rev-vdW-DF2 predicts that PbSc₂Br₆Cl₂ (P2) has a theoretical direct gap E_g^dir of 2.47 eV.
r²SCAN predicts that Cs₂WO₄ (Pnma) has a total magnetic moment per atom of 0.0 μB per atom.
phonons alone in PBEsol, at 300 K gives YRu₂Si₂ (I4/mmm) an electron MFP at 300 K of 8.7 nm.
optB86b-vdW gives ZnWO2Cl4 (I-4m2) an E_f of -1.6 eV/atom.
phonons alone in r²SCAN, at 300 K gives Mg2Pt4Si (P4/mmm) an electron MFP at 300 K from r²SCAN of 23.2 nm.
rev-vdW-DF2 gives Sr₂BiInO₆ (R-3) a theoretical energy gap of 0.9 eV.
r²SCAN predicts that CsSrHTe (P-6m2) has a total magnetic moment per atom of 0.0 μB per atom.
DD-r²SCANH with spin-orbit coupling gives half-Heusler ZrPtSn a theoretical energy gap of 1.2 eV.
r²SCAN+rVV10 gives BaNbO2N (Pmc21) a volume per atom of 14 A^3/atom.
r²SCAN gives CsYHg₂Cd₂ (P-3m1) an E_f of -0.3 eV/atom.
When CaI2 (P-3m1) is measured, the band gap is 6.0 eV. HSE gives CaI₂ (P-3m1) a theoretical energy gap of 4.5 eV.
r²SCAN+rVV10 gives KMn2AuP2 (I4mm) an electron DOS mass of 0.37 m_0, a minimum directional electron effective mass of 0.26 m_0, an effective electron mass m_n* in the direction of largest mass of 0.89 m_0, an energy separation to the next conduction band at the CBM of 1.27 eV, a density of states effective mass of holes m_dh of 0.68 m_0 and a minimum eigenvalue of the hole effective-mass tensor of 0.34 m_0.
a calculation of effective masses (r²SCAN on HSE06's structure, without spin-orbit coupling) gives GaAsO4 (I41md) a minimum eigenvalue of the hole effective-mass tensor of 1.31 m_0, a hole effective mass in the heaviest direction of 2.30 m_0, a VB1–VB2 splitting at the VBM of 0.57 eV, a smallest splitting between the lowest and next conduction bands near the conduction band minimum of 3.74 eV and a minimum energy spacing between the highest and second-highest valence bands near the band edge of 0.48 eV.
r²SCAN+rVV10 gives CuAg5Al2 (P4/mmm) a crystal density of 8.69 g/cm³, an energy relative to the most stable decomposition products of 40 meV per atom, an energy of cohesion of 3.49 eV/atom and a DOS at E_F of 0.24 per eV per atom.
r²SCAN with independent particles and rev-vdW-DF2's gap gives ordered Mg₀.₂₅Cd₀.₇₅Se (P-43m) an IPA optical dielectric constant of 6.74 and a polarization anisotropy of the absorption onset of 0.00 eV.
GGA-PBEsol gives RbBe2F5 (P31m) a crystal density of 2.98 g/cm³.
r²SCAN gives Rb2CdSiO4 (P21) a total magnetic moment per atom of 0.0 μB per atom.
r²SCAN predicts that SrLaNb₂O₆ (Fm-3m) has a crystal density of 6.37 g/cm³, an energy relative to the most stable decomposition products of 139 meV per atom, an energy of cohesion of 6.60 eV/atom and a DOS at E_F of 0.26 per eV per atom.
r²SCAN predicts that Be₄SiC₃ (R-3m) has a volume per atom of 7 A^3/atom.
optB86b-vdW gives ZnC2N3 (P-1) a crystal density of 2.58 g/cm³ and an energy relative to the most stable decomposition products of 365 meV per atom.
GGA-PBEsol predicts that VCoB (Pnma) has an E_f of -0.6 eV/atom.
r²SCAN+rVV10 gives Rb₂CeCl₆ (Fm-3m) a crystal density of 3.20 g/cm³, an energy relative to the most stable decomposition products of 11 meV per atom and an energy of cohesion of 3.90 eV/atom.
r²SCAN predicts that Ba₃BeO₃Te (P6₃/mmc) has a volume per atom of 26 A^3/atom.
r²SCAN, from the optical spectrum predicts that CaCu₂Al₃ (P6/mmm) has a plasma frequency ω_p of the free electrons of 5.53 eV.